When an O atom (bonded to 3 In and 1 Zn; 2.65 Å from the defect) at an O vacancy holding one H (charge +1; as H on metal; the missing O was bonded to 4 In; nearest metals In at 2.2 Å, In at 2.3 Å, In at 2.5 Å, In at 2.7 Å and Zn at 2.9 Å) in amorphous In-Zn oxide (In:Zn = 5:1) is calculated with HSE06 on r2SCAN geometries (remark: such values missed their lab check; a learned potential made the glass), the ¹⁷O C_Q is -2.05 MHz.
When an O atom (bonded to 1 In, 1 Ga and 1 Zn; 3.73 Å from the defect) at interstitial H (charge +1; as a hydroxyl; nearest metals Ga at 2.2 Å, Zn at 2.3 Å, Zn at 2.4 Å, In at 3.1 Å and Ga at 3.1 Å) in amorphous InGaZnO4 of low density (4.75 g/cm³) is calculated with HSE06 on r2SCAN geometries (remark: such values missed their lab check; a learned potential made the glass; includes a lasting rearrangement of the glass), the ¹⁷O C_Q is 5.88 MHz.
We ran r2SCAN on an O atom (bonded to 2 In and 1 Ga; 1.58 Å from the defect) at interstitial H (charge -1; as a hydroxyl; nearest metals Ga at 2.4 Å, Zn at 2.6 Å, In at 2.8 Å, In at 2.9 Å and Ga at 3.2 Å) in non-crystalline In–Ga–Zn oxide with [In]:[Ga]:[Zn] = 1:4:1 (remark: such values missed their lab check; a learned potential made the glass; metals trap two of the electrons, and in HSE06 such forms are almost never as stable as charge +1) and found that its ¹⁷O C_Q is 2.45 MHz and its quadrupole asymmetry parameter η is 0.41.
When an O atom (bonded to 1 In and 2 Ga; 3.91 Å from the defect) at interstitial H (charge +1; as a hydroxyl; nearest metals Ga at 2.4 Å, Zn at 2.6 Å, In at 2.6 Å, Ga at 2.7 Å and Zn at 2.9 Å) in non-crystalline In–Ga–Zn oxide with [In]:[Ga]:[Zn] = 1:3:2 is calculated with HSE06 on r2SCAN geometries (remark: such values missed their lab check; a learned potential made the glass), the ¹⁷O C_Q is 5.23 MHz.
We ran HSE06 on r2SCAN geometries on an O atom (bonded to 3 In at 2.04 to 2.19 Å) in amorphous In-Ga-Zn oxide (In:Ga:Zn = 3:1:2) (defect-free, quenched sample 7) (remark: such values missed their lab check; a learned potential made the glass) and found that its ¹⁷O C_Q is 2.75 MHz.
We ran r2SCAN on an O atom (bonded to 1 In and 3 Ga; 3.97 Å from the defect) at an O vacancy holding one H (charge -1; as H on metal; the missing O was bonded to 3 Ga; nearest metals Ga at 1.9 Å, Ga at 2.0 Å, Ga at 2.6 Å, Ga at 3.2 Å and Ga at 3.4 Å) in a-InGaO (In:Ga = 1:5) (remark: such values missed their lab check; a learned potential made the glass; metals trap two of the electrons, and in HSE06 such forms are almost never as stable as charge +1) and found that its ¹⁷O C_Q is 1.55 MHz and its quadrupole asymmetry parameter η is 0.84.
We ran HSE06 on r2SCAN geometries on an O atom (neighbours Ga at 1.84 Å (which has 4 O), In at 2.08 Å (5 O), In at 2.14 Å (5 O), Zn at 2.32 Å (5 O); 2.85 Å from the defect) at an O vacancy holding two H (charge 0; as two H on metals; the missing O was bonded to 2 In, 1 Ga and 1 Zn; nearest metals Ga at 2.0 Å, In at 2.4 Å, Zn at 2.4 Å, In at 2.5 Å and In at 3.2 Å) in amorphous In-Ga-Zn oxide (In:Ga:Zn = 4:1:1) (remark: such values missed their lab check; a learned potential made the glass) and found that its ¹⁷O C_Q is -3.68 MHz and its quadrupole asymmetry parameter η is 0.60.
When an O atom (bonded to 1 In, 1 Ga and 2 Zn at 1.95 to 2.16 Å) in non-crystalline In–Ga–Zn oxide with [In]:[Ga]:[Zn] = 1:1:2 (quenched structure 2, no defects) is calculated with LAK on r2SCAN geometries (remark: such values missed their lab check; a learned potential made the glass), the ¹⁷O C_Q is -2.13 MHz.
We ran LAK on r2SCAN geometries on an O atom (neighbours Zn at 1.86 Å (which has 4 O), In at 2.09 Å (5 O), In at 2.11 Å (6 O); 3.68 Å from the defect) at interstitial H (charge -1; as H on metal; nearest metals In at 1.8 Å, Ga at 2.4 Å, In at 2.6 Å, In at 3.2 Å and Zn at 3.4 Å) in non-crystalline In–Ga–Zn oxide with [In]:[Ga]:[Zn] = 2:1:1 (remark: such values missed their lab check; a learned potential made the glass; usually not the lowest form at this charge; includes a lasting rearrangement of the glass) and found that its ¹⁷O C_Q is 4.45 MHz and its quadrupole asymmetry parameter η is 0.52.
We ran LAK on r2SCAN geometries on an O atom (bonded to 2 In and 1 Ga; 3.11 Å from the defect) at interstitial H (charge -1; as a hydroxyl; nearest metals In at 2.6 Å, In at 2.6 Å, In at 2.8 Å, Zn at 3.1 Å and In at 3.2 Å) in non-crystalline In–Ga–Zn oxide with [In]:[Ga]:[Zn] = 2:2:1 (remark: such values missed their lab check; a learned potential made the glass; metals trap two of the electrons, and in HSE06 such forms are almost never as stable as charge +1; includes a lasting rearrangement of the glass) and found that its ¹⁷O C_Q is 3.32 MHz.
We ran r2SCAN with semicore states on an O atom (bonded to 3 Ga at 1.85 to 1.96 Å) in a-Ga2O3 (quenched structure 1, no defects) (remark: such values missed their lab check; a learned potential made the glass) and found that its ¹⁷O C_Q is 5.92 MHz.
We ran LAK on r2SCAN geometries on an O atom (bonded to 1 In, 1 Ga and 2 Zn at 1.95 to 2.15 Å) in non-crystalline In–Ga–Zn oxide with [In]:[Ga]:[Zn] = 1:2:1 (quenched structure 3, no defects) (remark: such values missed their lab check; a learned potential made the glass) and found that its ¹⁷O C_Q is 2.10 MHz.
We ran r2SCAN on an O atom (bonded to 4 Zn; 2.95 Å from the defect) at interstitial H (charge -1; as H on metal; nearest metals Zn at 1.7 Å, Zn at 2.0 Å, Zn at 2.2 Å, Zn at 3.0 Å and Ga at 3.2 Å) in a-GaZnO (Ga:Zn = 1:5) (remark: such values missed their lab check; a learned potential made the glass; usually not the lowest form at this charge) and found that its ¹⁷O C_Q is 2.38 MHz and its quadrupole asymmetry parameter η is 0.57.
We ran r2SCAN on an O atom (bonded to 1 Ga and 3 Zn; 2.67 Å from the defect) at an O vacancy (charge +2; the missing O was bonded to 1 In and 3 Zn; nearest metals Zn at 2.4 Å, Zn at 2.4 Å, Zn at 2.4 Å, In at 2.6 Å and Zn at 3.1 Å) in non-crystalline In–Ga–Zn oxide with [In]:[Ga]:[Zn] = 1:1:4 (remark: such values missed their lab check; a learned potential made the glass; includes a lasting rearrangement of the glass) and found that its ¹⁷O C_Q is 1.59 MHz and its quadrupole asymmetry parameter η is 0.81.
We ran HSE06 on r2SCAN geometries on an O atom (bonded to 1 Ga and 3 Zn; 3.74 Å from the defect) at interstitial H (charge -1; as a hydroxyl; nearest metals Zn at 2.4 Å, Zn at 2.5 Å, In at 2.5 Å, Zn at 2.5 Å and In at 2.9 Å) in non-crystalline In–Ga–Zn oxide with [In]:[Ga]:[Zn] = 5:1:6 (remark: such values missed their lab check; a learned potential made the glass; metals trap two of the electrons, and in HSE06 such forms are almost never as stable as charge +1; includes a lasting rearrangement of the glass) and found that its ¹⁷O C_Q is -3.16 MHz.
When an O atom (bonded to 1 In, 1 Ga and 2 Zn at 1.85 to 2.19 Å) in non-crystalline In–Ga–Zn oxide with [In]:[Ga]:[Zn] = 2:1:2 (quenched structure 4, no defects) is calculated with r2SCAN (remark: such values missed their lab check; a learned potential made the glass), the ¹⁷O C_Q is 2.71 MHz and the quadrupole asymmetry parameter η is 0.86.